Fe2PdPtTe8 [C2/m]; DFT (LDA) (remark: doubtful: it includes the strain energy of another functional's geometry); E_form: -0.28 eV per atom
In3Ga2N2Sb3 [C2]; DFT-r2SCAN; E_form: -0.08 eV per atom
RhLaSi₂ [Cmcm]; DFT (LDA) (remark: doubtful: it includes the strain energy of another functional's geometry); E_form: -0.96 eV per atom
Al₂Co₈MoNb [P3m1]; SevenNet-l3i5 (machine-learned potential); E_form: -0.18 eV per atom
Cd₂Cu₂PSb [R3m]; DFT-PBEsol; E_form: 0.15 eV per atom
Sn₂Nb₅V [P4̄m2]; DFT-PBEsol; E_form: -0.18 eV per atom
Sr2PtO4 [Cmmm]; DFT-PBEsol; E_form: -1.96 eV per atom
Bi₂MgN [P6₃/mmc]; DFT-HSE06 (remark: doubtful: it includes the strain energy of another functional's geometry); E_form: 0.64 eV per atom